GaRhSb in F-43m; PET-OMat-S (machine-learned potential) (remark: without LO-TO splitting); highest zone-center phonon frequency 169 cm⁻¹
CoPdNi in C2/m, (100) surface, 21.3 Å film; HSE (remark: doubtful: it includes the strain energy of another functional's geometry); surface energy 1.3 J/m²
Ag5InSr (1 0 0) in I-4m2, 3.6-Å-thick slab; HSEsol (remark: doubtful: it includes the strain energy of another functional's geometry); surface energy 0.9 J/m²
InAlSe2 in C2/c, (001) surface, 7.4 Å film; GGA-PBEsol; ionization potential 4.8 eV